First-principles data

the reaction RuF* → Ru* + F* on Al/Ru-terminated RuAl(110)
functional: r2SCAN+rVV10//rev-vdW-DF2
remark: this method puts whole depositions too far uphill; the slab's lower magnetic state isn't used
reaction energy relative to isolated adsorbed species, without coadsorbate interactions: 0.26 eV

elementary step MoCl$_5$(ads) + SiCl$_3$(ads) → MoCl$_4$(ads) + SiCl$_4$(ads) on Mo/Si-terminated tetragonal MoSi$_2$(110)
functional: optB88-vdW//rev-vdW-DF2
remark: this method puts whole depositions too far uphill
reaction energy relative to isolated adsorbed species, without coadsorbate interactions: -0.10 eV

the reaction IrF3* → IrF2* + F* on Ir(100)
functional: rev-vdW-DF2
remark: this method puts whole depositions too far uphill
reaction energy relative to isolated adsorbed species, without coadsorbate interactions: -0.53 eV

surface reaction Me-amd(ads) + H$_2$O(ads) → HMe-amd(ads) + OH(ads) on Co(0001), HMe-amd: N,N'-dimethylacetamidine, Me-amd: N,N'-dimethylacetamidinate
functional: optB88-vdW//rev-vdW-DF2
remark: not checked against measurements
reaction energy relative to isolated adsorbed species, without coadsorbate interactions: -0.23 eV

surface dissociation step CH$_3$CH$_2$CH$_2$CH$_3$* + * → CH$_3$CH$_2$CH$_2$CH$_2$* + H* on Co/Si-terminated CoSi$_2$(110)
functional: rev-vdW-DF2
remark: not checked against measurements
reaction energy relative to isolated adsorbed species, without coadsorbate interactions: 0.04 eV

amorphous ZnSnO3, reaction Zn-O + H2O → Zn-OH + H-O of one molecule with one Zn-O bond, at one 2.06 Å bond picked as typical, with the attacked Zn bonded to 5 O, and the leaving O to 2 Sn and 2 Zn at angles of 104°, 109° and 110° to the bond
functional: rev-vdW-DF2 on r2SCAN+rVV10 geometries
remark: the same calculation in r2SCAN+rVV10 missed its lab check on reaction energies; a learned potential made the glass; other bonds change too; the search is unsure in glasses with a metal; the energy may include a settling of the glass
reaction energy relative to the gas-phase molecule and the pristine glass (negative = exothermic): 1.18 eV

the reaction Ni(dmap)* → Ni* + dmap* on Al-terminated Ni2Al3(10-11), dmap: 1-dimethylamino-2-propoxide
functional: optB88-vdW//rev-vdW-DF2
remark: this method puts whole depositions too far uphill
reaction energy relative to isolated adsorbed species, without coadsorbate interactions: 0.18 eV

densified a-SiO$_2$, reaction Si-O + NH3 → Si-NH2 + H-O of one molecule with one Si-O bond, on average for 3 bonds taken as representative
functional: r2SCAN+rVV10
remark: this method missed its lab check on reaction energies; the glass is a bond-switching model; at some sites the attacked bond doesn't fully break
reaction energy relative to the gas-phase molecule and the pristine glass (negative = exothermic): 1.33 eV

H/Ge(110) at a coverage of one H on every top-layer Ge atom, etch step (*Ge)(*GeH)GeCl2 → the surface without it + GeCl2(g) (GeCl2 leaving; once the site has reacted with 1 HCl), simulation box with 1.36 nm² in-plane area
functional: RPBE//r2SCAN+rVV10
remark: not checked against measurements
ΔE$_{rxn}$ to the adsorbed (pre-desorption) products: -0.55 eV

reaction cyclo[CH$_2$CH$_2$CH$_2$CH$_2$CH$_2$]* → cyclo[CH$_2$CH$_2$CH$_2$CH$_2$CH]* + H* on Si-terminated Mo$_5$Si$_3$(110)
functional: r2SCAN+rVV10//rev-vdW-DF2
remark: not checked against measurements
reaction energy relative to isolated adsorbed species, without coadsorbate interactions: -0.29 eV

W(C$_2$H$_4$)Cl$_5$* fragmentation step giving WCl$_5$* + C$_2$H$_4$* on an W(110) slab
functional: r2SCAN+rVV10//rev-vdW-DF2
remark: this method puts whole depositions too far uphill
reaction energy relative to isolated adsorbed species, without coadsorbate interactions: -3.85 eV

ZrO$_2$($\bar{1}$11) (monoclinic, fluorinated surface, 18.0 F/nm²), ligand transfer F* + TiCl4 → Cl* + TiFCl3, which hands Cl to a top Zr atom (originally bonded to 5 F and 3 O; already with 1 Cl in place of as many F), periodic surface cell, 1.33 nm² in area
functional: rev-vdW-DF2//r2SCAN+rVV10
remark: not checked against measurements; the ligand ends on another atom; the starting surface has a lower form; the surface is metastable, as it has a lower form
overall reaction energy, separated reactants to separated products: 0.09 eV
E$_{des}$ of the gaseous product: 0.06 eV

splitting of CHCHCCHCHCHC* into CHCCHCHCHC* and CH* on the (010) face of NiSi terminated by nickel and silicon (b the shortest axis, c the longest)
functional: r2SCAN+rVV10//rev-vdW-DF2
remark: not checked against measurements; the surface itself rearranges
reaction energy relative to isolated adsorbed species, without coadsorbate interactions: 0.35 eV

surface step Pt(acac)2* + O* → Pt(acac)* + CH$_3$C(O)$_2$CHC(CH$_3$)O* on the platinum (111) surface, acac: acetylacetonate
functional: RPBE//rev-vdW-DF2
remark: this method puts whole depositions too far uphill
reaction energy relative to isolated adsorbed species, without coadsorbate interactions: -0.24 eV

In$_2$O$_3$ (amorphous), reaction In-O + H2 → In-H + H-O of one molecule with one In-O bond, lowest among the bonds of this kind examined
functional: rev-vdW-DF2 on r2SCAN+rVV10 geometries
remark: the same calculation in r2SCAN+rVV10 missed its lab check on reaction energies; a learned potential made the glass; the search is unsure in glasses with a metal; reducing the cations instead may be far more favourable; the attacked bond doesn't fully break
reaction energy relative to the gas-phase molecule and the pristine glass (negative = exothermic): -0.34 eV

CCHCCCHCHCC* fragmentation step giving CCCHCHCC* + CHC* on an Rh(100) slab
functional: optB88-vdW//rev-vdW-DF2
remark: not checked against measurements
reaction energy relative to isolated adsorbed species, without coadsorbate interactions: -0.35 eV

bimolecular surface step from Al(CH₃CH(CH₂)CH₃)2* + TiI₄* to Al(CH₃CH(CH₂)CH₃)2I* + TiI₃* on Al₃Ti(110) terminated by Al atoms
functional: r2SCAN+rVV10//rev-vdW-DF2
remark: this method puts whole depositions too far uphill; may include the slab's own magnetism
reaction energy relative to isolated adsorbed species, without coadsorbate interactions: 0.05 eV

CH$_3$CCHCCH$_2$* → CH$_2$CCH* + CH$_3$C* on the Al/Cu-terminated θ-CuAl$_2$(101) surface
functional: r2SCAN+rVV10//rev-vdW-DF2
remark: not checked against measurements
reaction energy relative to isolated adsorbed species, without coadsorbate interactions: 0.76 eV

reaction SiH2I2* → SiH2I* + I* on Si-terminated MnP-type RhSi(011) (axes b < a < c) precovered with 4.4 CH2CHCH2 per nm², slab area 1.58 × 10⁻¹⁴ cm² per cell
functional: rev-vdW-DF2
remark: not checked against measurements; the layer rearranges into a higher form than its reference, and a lower one may exist
reaction energy relative to isolated adsorbed species, without coadsorbate interactions: -0.38 eV

hydroxylated alpha-Al$_2$O$_3$ (0001) surface with 15.3 bridging OH groups per square nanometre, reaction O-H* + HfI4 → O-HfI3* + HI (first ligand exchange), slab model with a 1.37 nm² lateral cell
functional: RPBE//r2SCAN+rVV10
remark: not checked against measurements
overall reaction energy at the best site found, separated reactants to separated products: -0.63 eV

the reaction HCOOH* → HCO* + OH* on Mo(321) precovered with 3.0 (CH3)3CN per nm², 1.67 nm² cell
functional: r2SCAN+rVV10//rev-vdW-DF2
remark: not checked against measurements; the layer rearranges into a lower form than its reference; the layer has a lower arrangement that the search missed; the search may have missed a lower arrangement of the layer
reaction energy relative to isolated adsorbed species, without coadsorbate interactions: -2.00 eV

InGaZnO$_4$ (amorphous), reaction Zn-O + HBr → Zn-Br + H-O of one molecule with one Zn-O bond, Zn–O scission at a site chosen as representative, 2.01 Å bond, target Zn bound to 4 O, leaving-group O shared by 2 Zn and 2 In at 107°, 118° and 127° to the cleaved bond
functional: r2SCAN on r2SCAN+rVV10 geometries
remark: the same calculation in r2SCAN+rVV10 missed its lab check on reaction energies; a learned potential made the glass; other bonds change too; the search is unsure in glasses with a metal; the molecule falls apart with no barrier
reaction energy relative to the gas-phase molecule and the pristine glass (negative = exothermic): 1.47 eV

bare Al(111) surface, reaction Cl* + H* → HCl (ligand's removal by adsorbed hydrogen; following HCl → Cl* + H*), slab model with a 1.10 nm² lateral cell
functional: rev-vdW-DF2//r2SCAN+rVV10
remark: not checked against measurements
reaction energy to the separated products: 1.14 eV
reaction energy with products still adsorbed: 0.96 eV
product desorption energy: 0.18 eV

the reaction AlCl* → Al* + Cl* on Al-terminated NiAl(100)
functional: r2SCAN+rVV10//rev-vdW-DF2
remark: this method puts whole depositions too far uphill
reaction energy relative to isolated adsorbed species, without coadsorbate interactions: -0.38 eV